Q: What does DFT (PBEsol) give for K3NaOBr2 [I4mm] (remark: doubtful: the cell and its end members may not have kept one structure)?
A: The excess enthalpy over a mechanical mixture of I4/mmm K4OBr2 and I4/mmm Na4OBr2 is 38.65 meV per atom.